DFT results

- amorphous Ga2O3, Ga atom (with a share of the trapped electrons; neighbours O at 1.88, 1.92 and 2.06 Å; nearest metal Ga at 2.54 Å; 1.38 Å from the defect) at an O vacancy holding one H (charge -1; as H on metal; the missing O was bonded to 3 Ga; nearest metals Ga at 1.4 Å, Ga at 1.5 Å, Ga at 2.6 Å, Ga at 2.8 Å and Ga at 3.4 Å): HSE06 ΔSCF on r2SCAN geometries (remark: not checked against measurements; a learned potential made the glass; the structure isn't a minimum in HSE06; metals trap two of the electrons; without the cell's charged background, about 0.2 eV higher per unit of positive charge) Ga 2p BE shift vs. mean Ga BE of the defect-free film -0.38 eV
- melt-quenched amorphous InGaZnO4 (quench rate 3 K/ps), Ga atom (with a share of the trapped electrons; neighbours O at 1.83 and 1.90 Å; H at 1.65 Å; nearest metal In at 2.86 Å; 1.37 Å from the defect) at an O vacancy with one H 2.3 Å away (charge -1; as H on metal; the missing O was bonded to 2 In and 1 Ga; the metals nearest to the vacant site are Ga at 1.4 Å, In at 1.8 Å, In at 2.2 Å, Ga at 3.3 Å and Zn at 3.5 Å): HSE06 ΔSCF on r2SCAN geometries (remark: not checked against measurements; a learned potential made the glass; metals trap two of the electrons, and in HSE06 such forms are almost never as stable as charge +1; without the cell's charged background, about 0.2 eV higher per unit of positive charge) Ga 2p BE shift vs. mean Ga BE of the defect-free film -0.37 eV
- amorphous In-Ga-O with In:Ga = 1:5, Ga atom (neighbours O at 1.82, 1.84 and 1.88 Å; H at 1.59 Å; nearest metal Ga at 2.87 Å; 1.59 Å from the defect) at an O vacancy holding two H (charge +2; as one H on metal and a hydroxyl; the missing O was bonded to 3 Ga; nearest metals Ga at 1.8 Å, Ga at 2.1 Å, Ga at 2.1 Å, Ga at 3.1 Å and Ga at 3.6 Å): r2SCAN ΔSCF (remark: not checked against measurements; a learned potential made the glass; without the cell's charged background, about 0.2 eV higher per unit of positive charge) Ga 2p BE shift vs. mean Ga BE of the defect-free film -0.03 eV
- amorphous In-Ga-Zn-O (In:Ga:Zn = 2:3:1), Ga atom (neighbours O at 1.82, 1.83, 1.85 and 1.93 Å; nearest metal In at 3.03 Å; 2.91 Å from the defect) at interstitial H (charge +1; as a hydroxyl; nearest metals Ga at 2.4 Å, Ga at 2.5 Å, Ga at 2.9 Å, Ga at 2.9 Å and In at 3.4 Å): LAK ΔSCF on r2SCAN geometries (remark: not checked against measurements; a learned potential made the glass; without the cell's charged background, about 0.2 eV higher per unit of positive charge) Ga 2p BE shift vs. mean Ga BE of the defect-free film 0.13 eV
- amorphous Ga-Zn-O with Ga:Zn = 5:1, Ga atom (with a share of the trapped electrons; neighbours O at 1.87, 1.97 and 2.02 Å; nearest metal Ga at 2.54 Å; 1.78 Å from the defect) at an O vacancy holding one H (charge -1; as H on metal; the missing O was bonded to 2 Ga and 1 Zn; nearest metals Ga at 1.4 Å, Ga at 1.8 Å, Zn at 2.8 Å, Ga at 3.2 Å and Ga at 3.3 Å): HSE06 ΔSCF on r2SCAN geometries (remark: not checked against measurements; a learned potential made the glass; metals trap two of the electrons; without the cell's charged background, about 0.2 eV higher per unit of positive charge) Ga 2p BE shift vs. mean Ga BE of the defect-free film -0.49 eV
- zinc-blende gallium phosphide (space group F-43m), Pd dopant on a Ga site, charge -3, atom: Ga with 4 P at 2.30 to 2.38 Å, 3.8 Å from the defect: HSE06 ΔSCF on r2SCAN geometries (remark: such values missed their lab check, which had only other elements; one k-point can split like atoms by about 0.3 eV) Ga 2p binding energy shift with respect to the pristine bulk -1.08 eV
- amorphous In-Ga-O with In:Ga = 1:1, nearest metal to an H on metal at an O vacancy holding one H (charge +1): HSE06 ΔSCF on r2SCAN geometries (remark: not checked against measurements; a learned potential made the glass; without the cell's charged background, about 0.2 eV higher per unit of positive charge; some sites include a lasting rearrangement of the glass) Ga 2p core-level shift (CLS) averaged over 17 Ga sites and referenced to the mean Ga binding energy in the defect-free film 0.17 eV, lower end of the range of Ga 2p binding-energy shifts ΔE_b at 17 Ga sites (zero at the Ga mean of the film without defects) -0.29 eV, Ga 2p binding energy minus its mean over Ga atoms in the defect-free film, highest of 17 sites where the atom in question is Ga 0.84 eV, relative Ga 2p binding energy (Ga mean in the defect-free film set to zero), mean across the 10 sites with 3 O + 1 H coordination 0.19 eV, relative Ga 2p binding energy (Ga mean in the defect-free film set to zero), mean across the 7 sites with 4 O + 1 H coordination 0.14 eV
- amorphous In-Ga-Zn-O (In:Ga:Zn = 1:3:2), Ga atom (neighbours O at 1.84, 1.88, 2.05 and 2.08 Å; H at 1.63 Å; nearest metal Zn at 2.89 Å; 1.63 Å from the defect) at an O vacancy holding two H (charge 0; as two H on metals; the missing O was bonded to 2 Ga and 2 Zn; nearest metals Zn at 1.9 Å, Ga at 2.0 Å, Ga at 2.1 Å, Zn at 2.4 Å and Zn at 3.4 Å): LAK ΔSCF on r2SCAN geometries (remark: not checked against measurements; a learned potential made the glass) Ga 2p BE shift vs. mean Ga BE of the defect-free film -0.08 eV
- amorphous In-Ga-Zn-O (In:Ga:Zn = 1:4:1), random atom, non-defective: LAK ΔSCF on r2SCAN geometries (remark: not checked against measurements; a learned potential made the glass) mean shift in Ga 2p core-electron binding energy (ΔCEBE) across 16 sites, measured from the gallium average in the defect-free film -0.01 eV, lowest Ga 2p core-level shift among 16 sites, relative to the mean Ga 2p binding energy of the defect-free film -0.36 eV, E_b(Ga 2p, highest of 16 sites) − E_b(Ga 2p, defect-free film mean) 0.37 eV, 1σ scatter in ΔE_B(Ga 2p) over 16 sites 0.19 eV, mean shift in In 3d core-electron binding energy (ΔCEBE) across 16 sites, measured from the indium average in the defect-free film -0.07 eV, lowest In 3d core-level shift among 16 sites, relative to the mean In 3d binding energy of the defect-free film -0.50 eV
- amorphous InGaZn4O7 with an amorphous HfO2 overlayer, Ga atom (bonded to 3 O at 1.92 to 1.99 Å and 1 Hf at 3.13 Å; 1.5 Å from the defect's centre; 0.5 Å into the amorphous InGaZn4O7 from the interface) at an O vacancy (charge 0; 0.6 Å into the amorphous InGaZn4O7 from the interface) in a stack: PBEsol ΔSCF on HSE06 geometries (remark: atoms' shifts narrowly missed their lab check; one small model of the interface) ΔE_B(Ga 2p) relative to the same atom in the defect-free system -0.65 eV, initial-state contribution to the Ga 2p core-level shift relative to the same atom without the defect 0.03 eV, core-hole screening contribution to the Ga 2p shift with respect to the same atom in the absence of the defect -0.68 eV
- amorphous In-Ga-O with In:Ga = 3:1, nearest metal to an H on metal at an O vacancy holding two H (charge +2): r2SCAN ΔSCF (remark: not checked against measurements; a learned potential made the glass; without the cell's charged background, about 0.2 eV higher per unit of positive charge; some sites include a lasting rearrangement of the glass) Ga 2p core-level shift (CLS) averaged over 5 Ga sites and referenced to the mean Ga binding energy in the defect-free film 0.17 eV, lower end of the range of Ga 2p binding-energy shifts ΔE_b at 5 Ga sites (zero at the Ga mean of the film without defects) -0.18 eV, Ga 2p binding energy minus its mean over Ga atoms in the defect-free film, highest of 5 sites where the atom in question is Ga 0.52 eV
- cubic magnesium oxide (space group Fm-3m), F–Ga complex (F_O–Ga_Mg), charge 0, atom: Ga with 5 O at 2.10 to 2.29 Å and 1 F at 2.55 Å, part of the defect: r2SCAN ΔSCF (remark: such values missed their lab check, which had only other elements) Ga 2p core-level shift with respect to Ga_Mg in the +1 charge state -1.98 eV, initial-state term of ΔE_B(Ga 2p) (reference: Ga on the Mg site, defect charge +1) -1.53 eV, final-state screening term in ΔE_B(Ga 2p) relative to Ga_Mg(q = +1) -0.45 eV
- amorphous Ga-Zn-O with Ga:Zn = 1:1, Ga atom (neighbours O at 1.80, 1.85 and 1.87 Å; H at 1.57 Å; nearest metal Zn at 3.00 Å; 1.57 Å from the defect) at an O vacancy holding two H (charge 0; as two H on metals; the missing O was bonded to 2 Ga and 1 Zn; nearest metals Ga at 1.7 Å, Ga at 2.0 Å, Zn at 2.4 Å, Zn at 3.0 Å and Zn at 3.3 Å): HSE06 ΔSCF on r2SCAN geometries (remark: not checked against measurements; a learned potential made the glass) Ga 2p BE shift vs. mean Ga BE of the defect-free film -0.64 eV
- Al2O3 on the Ga-terminated GaSb(001) surface, Ga atom (bonded to 3 O at 1.92 to 2.08 Å and 1 Sb at 2.69 Å; at the interface) in a stack: HSE06 ΔSCF (remark: atoms' shifts narrowly missed their lab check; one small model of the interface) Ga 2p CLS vs. mean BE inside GaSb 1.10 eV
- zinc-blende gallium arsenide, N–Sn complex (N_As–Sn_Ga), charge -1, atom: Ga with 1 N at 1.93 Å and 3 As at 2.45 to 2.55 Å, 1.9 Å from the defect: HSE06 ΔSCF on r2SCAN geometries (remark: such values missed their lab check, which had only other elements; one k-point can split like atoms by about 0.3 eV) Ga 2p binding energy shift with respect to the pristine bulk -0.26 eV
- amorphous In-Ga-Zn-O (In:Ga:Zn = 1:2:1), Ga atom (with a share of the trapped electrons; neighbours O at 1.84, 1.89 and 1.91 Å; nearest metal In at 2.85 Å; 1.7 Å from the defect) at an O vacancy (charge 0; the missing O was bonded to 1 In, 1 Ga and 1 Zn; nearest metals Ga at 1.7 Å, In at 1.8 Å, Zn at 1.9 Å, Ga at 3.7 Å and In at 4.0 Å): HSE06 ΔSCF on r2SCAN geometries (remark: not checked against measurements; a learned potential made the glass) Ga 2p BE shift vs. mean Ga BE of the defect-free film -0.11 eV
- Si3N4/GaN structure with polar interfaces, Ga atom (bonded to 3 N at 1.87 to 1.89 Å and 1 H at 1.95 Å; bonded to the added H; 3.3 Å into the GaN from the interface at the N face (000-1) of GaN) at interstitial H (charge +1; 5.2 Å into the GaN from the interface at the N face (000-1) of GaN) in a stack: PBEsol ΔSCF on HSE06 geometries (remark: atoms' shifts narrowly missed their lab check; one small model of the interface) ΔE_B(Ga 2p) with respect to the mean E_B inside the GaN without the defect 1.21 eV, Ga 2p core-level shift in the initial-state approximation, relative to the average for atoms inside the GaN in the absence of the defect 1.32 eV, core-hole screening term in the gallium 2p photoemission shift from the mean line inside the GaN before the defect is introduced -0.11 eV
- amorphous Ga-Zn-O with Ga:Zn = 1:2, nearest metal to an H on metal at an O vacancy holding two H (charge 0): LAK ΔSCF on r2SCAN geometries (remark: not checked against measurements; a learned potential made the glass; some sites include a lasting rearrangement of the glass) Ga 2p core-level shift (CLS) averaged over 7 Ga sites and referenced to the mean Ga binding energy in the defect-free film 0.05 eV, lower end of the range of Ga 2p binding-energy shifts ΔE_b at 7 Ga sites (zero at the Ga mean of the film without defects) -0.22 eV, Ga 2p binding energy minus its mean over Ga atoms in the defect-free film, highest of 7 sites where the atom in question is Ga 0.56 eV, site-to-site variation (1σ) in the Ga 2p core-level shift across the 7 sites where the atom in question is Ga 0.25 eV, Zn 2p core-level shift (CLS) averaged over 7 Zn sites and referenced to the mean Zn binding energy in the defect-free film 0.15 eV, lower end of the range of Zn 2p binding-energy shifts ΔE_b at 7 Zn sites (zero at the Zn mean of the film without defects) -0.44 eV
- amorphous In-Ga-Zn oxide (In:Ga:Zn = 3:2:1), Ga atom (neighbours O at 1.84, 1.90, 1.93 and 1.95 Å; H at 1.69 Å; nearest metal Zn at 2.93 Å; 1.69 Å from the defect) at an O vacancy with one H 6.8 Å away (charge +1; as H on metal; the missing O was bonded to 2 In, 1 Ga and 1 Zn; the metals nearest to the vacant site are Zn at 1.9 Å, In at 1.9 Å, Ga at 2.3 Å, In at 2.5 Å and In at 3.4 Å): HSE06 ΔSCF on r2SCAN geometries (remark: not checked against measurements; a learned potential made the glass; includes a lasting rearrangement of the glass; without the cell's charged background, about 0.2 eV higher per unit of positive charge) Ga 2p BE shift vs. mean Ga BE of the defect-free film -0.47 eV
- amorphous In-Ga-O with In:Ga = 2:1, Ga atom (neighbours O at 1.82, 1.87, 1.95, 2.02 and 2.13 Å; nearest metal In at 3.03 Å), pristine, quenched model 8: HSE06 ΔSCF on r2SCAN geometries (remark: not checked against measurements; a learned potential made the glass) Ga 2p BE shift vs. mean Ga BE of the defect-free film -0.17 eV
- amorphous Ga-Zn-O with Ga:Zn = 2:1, Ga atom (with a share of the trapped electrons; neighbours O at 1.84, 1.86 and 2.03 Å; nearest metal Ga at 2.37 Å; 1.58 Å from the defect) at an O vacancy (charge 0; the missing O was bonded to 3 Ga; nearest metals Ga at 1.6 Å, Ga at 1.7 Å, Zn at 3.4 Å, Zn at 3.4 Å and Ga at 3.5 Å): LAK ΔSCF on r2SCAN geometries (remark: not checked against measurements; a learned potential made the glass; includes a lasting rearrangement of the glass) Ga 2p BE shift vs. mean Ga BE of the defect-free film -0.28 eV
- Al2O3 film on the In0.5Ga0.5As(110) substrate, Ga atom (bonded to 3 As at 2.40 to 2.42 Å; 2.6 Å from the defect's centre; 1.4 Å into the In0.5Ga0.5As from the interface) at an As dangling bond (backed by two Ga and one In) with added F (charge 0; 0.9 Å into the In0.5Ga0.5As from the interface) in a stack: PBEsol ΔSCF on HSE06 geometries (remark: atoms' shifts narrowly missed their lab check; one small model of the interface; the alloy is an ordered stand-in) ΔE_B(Ga 2p) with respect to the mean E_B inside the In0.5Ga0.5As without the defect 0.42 eV, Ga 2p core-level shift in the initial-state approximation, relative to the average for atoms inside the In0.5Ga0.5As in the absence of the defect 0.39 eV, core-hole screening term in the gallium 2p photoemission shift from the mean line inside the In0.5Ga0.5As before the defect is introduced 0.03 eV
- amorphous In-Ga-Zn-O (In:Ga:Zn = 2:1:1), nearest metal to an H on metal at an O vacancy holding one H (charge -1; with two electrons trapped on metals): HSE06 ΔSCF on r2SCAN geometries (remark: not checked against measurements; a learned potential made the glass; without the cell's charged background, about 0.2 eV higher per unit of positive charge; most sites may ionize in a larger cell; some sites aren't minima in HSE06; some sites include a lasting rearrangement of the glass; most sites are probably less stable than at charge +1) Ga 2p core-level shift (CLS) averaged over 10 Ga sites and referenced to the mean Ga binding energy in the defect-free film -0.10 eV, lower end of the range of Ga 2p binding-energy shifts ΔE_b at 10 Ga sites (zero at the Ga mean of the film without defects) -0.70 eV, Ga 2p binding energy minus its mean over Ga atoms in the defect-free film, highest of 10 sites where the atom in question is Ga 0.31 eV
- 4H-SiC (space group P63mc), Ga on Si's site next to Ti on Si's site, 4H polytype, charge -1, on the Si site with 4 C at 1.89 to 1.90 Å and the Si site with 4 C at 1.88 to 1.89 Å, atom: Ga with 4 C at 2.00 to 2.01 Å, part of the defect: PBEsol ΔSCF on r2SCAN geometries (remark: such values missed their lab check, which had only other elements) Ga 2p core-level shift with respect to Ga_Si in the -1 charge state 0.09 eV
- SiO2/GaN structure with polar interfaces, Ga atom (bonded to 3 N at 1.96 to 2.00 Å; 0.0 Å from the defect's centre; 0.7 Å into the GaN from the interface at the Ga face (0001) of GaN) at a Ga dangling bond (backed by three N) (charge 0; spin moment 1 μB; 0.7 Å into the GaN from the interface at the Ga face (0001) of GaN) in a stack: r2SCAN ΔSCF on HSE06 geometries (remark: atoms' shifts narrowly missed their lab check; one small model of the interface; the mean of any spin-split line) ΔE_B(Ga 2p) with respect to the mean E_B inside the GaN without the defect -0.47 eV
- SiO2/Al0.25Ga0.75N structure with polar interfaces, Ga atom (bonded to 1 O at 1.90 Å and 3 N at 1.91 to 1.94 Å; bonded to the added O; 1.4 Å into the Al0.25Ga0.75N from the interface at the N face (000-1) of Al0.25Ga0.75N) at an N dangling bond (backed by two Ga and one Al) with O in place of the N (charge 0; 1.1 Å into the Al0.25Ga0.75N from the interface at the N face (000-1) of Al0.25Ga0.75N) in a stack: HSE06 ΔSCF (remark: atoms' shifts narrowly missed their lab check; one small model of the interface) ΔE_B(Ga 2p) with respect to the mean E_B inside the Al0.25Ga0.75N without the defect 0.60 eV
- amorphous In-Ga-Zn oxide (In:Ga:Zn = 1:1:2), Ga atom (with a share of the trapped electrons; neighbours O at 1.89, 1.90 and 1.91 Å; nearest metal In at 2.66 Å; 1.63 Å from the defect) at an O vacancy holding one H (charge -1; as H on metal; the missing O was bonded to 1 In, 1 Ga and 2 Zn; nearest metals In at 1.6 Å, Ga at 1.6 Å, Zn at 2.5 Å, Ga at 2.9 Å and Zn at 2.9 Å): HSE06 ΔSCF on r2SCAN geometries (remark: not checked against measurements; a learned potential made the glass; metals trap two of the electrons, and in HSE06 such forms are almost never as stable as charge +1; without the cell's charged background, about 0.2 eV higher per unit of positive charge) Ga 2p BE shift vs. mean Ga BE of the defect-free film -0.59 eV
- amorphous In3GaZn2O8 with an amorphous HfO2 overlayer, Ga atom (bonded to 4 O at 1.80 to 1.94 Å; 3.7 Å from the defect's centre; 1.1 Å into the amorphous In3GaZn2O8 from the interface) at an O vacancy with added 2 H (charge +4; 0.3 Å into the amorphous In3GaZn2O8 from the interface) in a stack: HSE06 ΔSCF (remark: atoms' shifts narrowly missed their lab check; one small model of the interface; includes a wider rearrangement of the stack; the passivant doesn't stay bonded at the defect) ΔE_B(Ga 2p) relative to the same atom in the defect-free system 0.91 eV
- wurtzite GaN (space group P63mc), P on N's site next to a vacancy of Ga, charge -3, atom: Ga with 3 N at 1.97 to 1.98 Å and 1 P at 2.23 Å, 2.2 Å from the defect: HSE06 ΔSCF on r2SCAN geometries (remark: such values missed their lab check, which had only other elements) Ga 2p binding energy shift with respect to the pristine bulk -1.49 eV
- diamond-cubic Ge (space group Fd-3m), C on Ge's site next to Ga on Ge's site, at the measured lattice, charge -1, atom: Ga with 1 C at 2.09 Å and 3 Ge at 2.49 Å, part of the defect: r2SCAN ΔSCF (remark: such values missed their lab check, which had only other elements; one k-point can split like atoms by about 0.3 eV) Ga 2p core-level shift with respect to Ga_Ge in the -1 charge state 0.27 eV, initial-state term of ΔE_B(Ga 2p) (reference: Ga on the Ge site, defect charge -1) 0.15 eV, final-state screening term in ΔE_B(Ga 2p) relative to Ga_Ge(q = -1) 0.12 eV
- amorphous In-Ga-O with In:Ga = 1:2, Ga atom (neighbours O at 1.78, 1.82 and 1.88 Å; H at 1.67 Å; nearest metal Ga at 2.93 Å; 1.67 Å from the defect) at an O vacancy holding one H (charge +1; as H on metal; the missing O was bonded to 2 Ga; nearest metals Ga at 1.8 Å, Ga at 2.0 Å, Ga at 2.7 Å, In at 3.3 Å and In at 3.6 Å): r2SCAN ΔSCF (remark: not checked against measurements; a learned potential made the glass; without the cell's charged background, about 0.2 eV higher per unit of positive charge) Ga 2p BE shift vs. mean Ga BE of the defect-free film 0.45 eV
- Al2O3 on GaN(0001), Ga atom (bonded to 1 H at 1.64 Å and 3 N at 1.94 to 1.97 Å; bonded to the added H; 0.9 Å into the GaN from the interface at the Ga face (0001) of GaN) at an O vacancy with added 2 H (charge 0; 0.7 Å into the amorphous Al2O3 from the interface at the Ga face (0001) of GaN) in a stack: r2SCAN ΔSCF on HSE06 geometries (remark: atoms' shifts narrowly missed their lab check; one small model of the interface; the glass has partly ordered) ΔE_B(Ga 2p) with respect to the mean E_B inside the GaN without the defect 0.09 eV